First-principles data

Co in P63/mmc, cleavage through a sheet of Pt on Co sites in the (0001) plane, 4.78 Pt per nm² or 1 per 4 primitive cells of the plane, neutral cell, cut between atomic planes 1.98 Å apart by RPBE on rescaled PBEsol geometries (remark: not checked against measurements) -> change in rigid work of separation per Pt atom relative to the pure crystal -0.50 eV, rigid-block cohesive strength estimated at the separation of maximum traction in PBEsol 27.3 GPa, relative change in cohesive strength vs. the pure crystal (estimated at the separation where the PBEsol traction peaks) -5.7 %